Simulation summary

[r²SCAN-L] TiSrSi2O7 [Cmcm, #63], Sb on the Si site, substituted fraction x = 1/8: net spin magnetization integrated over the cell = 1 Bohr magnetons, maximum local spin moment = 0.274 Bohr magnetons
[r²SCAN+D3(BJ)-ATM] ordered inverse spinel TiZn2O4, Te on the Zn site (6-fold site), substituted fraction x = 1/8: net spin magnetization integrated over the cell = 2 Bohr magnetons, maximum local spin moment = 0.672 Bohr magnetons
[PBEsol] CuNiCo4 [P-6, #174], Mn on the Cu site, substituted fraction x = 1/6 (remark: doubtful): net spin magnetization integrated over the cell = 45.61 Bohr magnetons
[HSE06] ZrMnZn4 [F-43m], neutral Mn vacancy, 24-atom cell (remark: doubtful): net spin magnetization integrated over the cell = 4.316 Bohr magnetons
[AM05] Cs3CdCl5 [I4/mcm], neutral Cs interstitial, 36-atom cell: net spin magnetization integrated over the cell = 1 Bohr magnetons, maximum local spin moment = 0.497 Bohr magnetons
[PBEsol] Cr5Ba5O14 [P-3m1, #164], Mo on the Cr site (site 3 of 3), substituted fraction x = 1/5 (remark: not the ground state; doubtful: the cell isn't fully relaxed): net spin magnetization integrated over the cell = 8 Bohr magnetons, maximum local spin moment = 2.218 Bohr magnetons
[PBEsol] InZnMoF6 [P312, #149], neutral native Mo interstitial, simulation box of 27 atoms: net spin magnetization integrated over the cell = 13 Bohr magnetons
[PBEsol] Zr3GeO8 [I-42m, #121], Li on the Zr site (8-fold site), substituted fraction x = 1/6: net spin magnetization integrated over the cell = 3 Bohr magnetons, maximum local spin moment = 0.382 Bohr magnetons
[r²SCAN] Al2O3 [Pbcn, #60], Hg on the Al site, substituted fraction x = 1/16 (remark: doubtful: the cell isn't fully relaxed): net spin magnetization integrated over the cell = 1 Bohr magnetons, maximum local spin moment = 0.230 Bohr magnetons
[AK13] Er2Sn2O7 [Fd-3m], N substituting for O (next to 4 Er), 1 in 28: net spin magnetization integrated over the cell = 25 Bohr magnetons, maximum local spin moment = 2.894 Bohr magnetons
[HISS] MoNb2ZrS8 [P3m1, #156], neutral S vacancy (site 6 of 8), simulation box of 36 atoms: net spin magnetization integrated over the cell = 7.876 Bohr magnetons, maximum local spin moment = 0.655 Bohr magnetons
[r²SCAN+D3(BJ)] AlSeO4F [P-1, #2], neutral Al antisite on the Se site, simulation box of 28 atoms: net spin magnetization integrated over the cell = 3 Bohr magnetons, maximum local spin moment = 0.655 Bohr magnetons
[r²SCAN+D3(BJ)-ATM] GaAl3As2Sb2 [P-4m2], neutral Sb vacancy, 32-atom cell (remark: doubtful): net spin magnetization integrated over the cell = 0.481 Bohr magnetons, maximum local spin moment = 0.064 Bohr magnetons
[MVS] CN [Pnnm, #58], As on the C site, substituted fraction x = 1/16: net spin magnetization integrated over the cell = 0.998 Bohr magnetons, maximum local spin moment = 0.218 Bohr magnetons
[PBEsol] LiCoPO4 [C2/c], neutral Co-on-Li antisite, 42-atom cell: net spin magnetization integrated over the cell = 20 Bohr magnetons, maximum local spin moment = 2.507 Bohr magnetons
[rVV10] TeAs2 [P-3m1, #164], neutral As vacancy (site 1 of 3), simulation box of 63 atoms (remark: doubtful): net spin magnetization integrated over the cell = 0.363 Bohr magnetons, maximum local spin moment = 0.019 Bohr magnetons
[r²SCANh] Ga6InP5As2 [R3m, #160], neutral P vacancy (site 5 of 5), simulation box of 42 atoms (remark: doubtful): net spin magnetization integrated over the cell = 1 Bohr magnetons, maximum local spin moment = 0.132 Bohr magnetons
[r²SCAN+rVV10] wolframite-type WZnO4, Ni on the Zn site, substituted fraction x = 1/4: net spin magnetization integrated over the cell = 2 Bohr magnetons, maximum local spin moment = 1.678 Bohr magnetons
[PBEsol] CaBaO2 [Pnma, #62], Rb on the Ba site, substituted fraction x = 1/8 (remark: doubtful: the moment doesn't fit the electron count, so bands are partly filled on this k-mesh): net spin magnetization integrated over the cell = 0.778 Bohr magnetons, maximum local spin moment = 0.163 Bohr magnetons
[r²SCAN] Ni2SrTeO6 [R3, #146], neutral Te vacancy, simulation box of 40 atoms (remark: doubtful: a label or description may not fit the structure that was computed): net spin magnetization integrated over the cell = 2 Bohr magnetons, maximum local spin moment = 1.691 Bohr magnetons
[r²SCAN] thortveitite-type Ca2As2O7, Sn on the As site, substituted fraction x = 1/6: net spin magnetization integrated over the cell = 1 Bohr magnetons, maximum local spin moment = 0.774 Bohr magnetons
[LDA] ZrPbO3 [P21/c, #14], N on the O site (next to 3 Zr), substituted fraction x = 1/24: net spin magnetization integrated over the cell = 1 Bohr magnetons, maximum local spin moment = 0.580 Bohr magnetons
[PBEsol] Ga3In5P4As4 [Cm, #8], Ru on the Ga site (site 2 of 3), substituted fraction x = 1/6 (remark: doubtful: the moment doesn't fit the electron count, so bands are partly filled on this k-mesh): net spin magnetization integrated over the cell = 0.555 Bohr magnetons, maximum local spin moment = 0.204 Bohr magnetons
[r²SCAN+rVV10] Nb2ZrMgO8 [P2, #3], vanadium on the Zr site, substituted fraction x = 1/4: net spin magnetization integrated over the cell = 1 Bohr magnetons, maximum local spin moment = 0.839 Bohr magnetons